HSE06 predicts that Bi on In's site in bixbyite In2O3 [Ia-3] (charge +1, spin 1/2, on the In site with 6 O at a mean 2.19 Å, about C2 symmetry, nucleus: In with 6 O at 2.15 to 2.20 Å, 3.89 Å from the atom with the most spin, mean of 2 alike) (remark: the isotropic part lacks core polarization) has an isotropic hyperfine coupling constant a<sub>iso</sub> for ¹¹⁵In of 16.6 MHz and a ¹¹⁵In dipolar hyperfine coupling T (A∥ = A<sub>iso</sub> + 2T) of 1.28 MHz.